NaCl-type ZnS with Cd substituting 50% of the cations (fully relaxed Zn24Cd24S48 supercell, one special quasi-random structure) was studied in r²SCAN+rVV10 (remark: this method missed its lab check), where its total energy difference with respect to the wurtzite phase equals 313.4 meV per formula unit.

layered hexagonal phase of GaN containing beryllium at 12.5% and silicon at 12.5% of the cation sites, constrained to stay flat (fully relaxed Ga36Be6Si6N48 supercell, one special quasi-random structure) was studied in DFT (LDA) (remark: not checked against measurements), where its total energy difference with respect to the wurtzite phase equals 457.2 meV per formula unit.